Computed values

compound, space group, case, functional, remark, ideal biaxial strength (first peak of the true stress) [GPa], engineering biaxial strain at the peak stress [%]
TiAl, P4/mmm, "L10 structure, in biaxial tension in (110), equal strains in the plane, free along its normal", DFT (PBEsol), not checked against measurements; in r2SCAN an instability sets in before the peak, 22.4, 22